Task: estimate the r2SCAN+rVV10 result for a surface Ti atom (bonded to 5 N, and to Cl of the adsorbate; level with the adsorbate-free surface's top heavy atom) beside the adsorbed product of the step SiMe3Cl → SiMe3* + Cl* on bare TiN(100) (coverage 0.86 per nm²) (remark: the product may have lower forms).
Answer: smallest bond length d(Ti–N) 2.10 angstrom, longest Ti-N bond distance 2.17 angstrom and Ti–Cl bond length to the adsorbate 2.39 angstrom